DFT results

* SrCaInAl (F$\bar{4}$3m): DFT (r2SCAN) absorption cross section per unit volume of a small sphere in water from 400 to 700 nm 23 μm²/μm³, absorption cross section per unit volume of a small sphere in water from 700 to 1350 nm 7.1 μm²/μm³
* YPt$_7$Sb$_2$ (I4/mmm): DFT (r2SCAN) bulk modulus K 175 GPa
* Ca$_2$AlVO$_5$ (Cm): r2SCAN+U Pugh's ratio B/G 1.91, speed of sound (longitudinal) 8.16 km/s, transverse speed of sound 4.53 km/s, v$_m$ 5.05 km/s, Debye characteristic temperature 657 K, theoretical minimum κ$_L$ 1.8 W m⁻¹ K⁻¹
* La$_2$HfCo (Pnma): DFT (r2SCAN) formation energy 0.10 eV atom⁻¹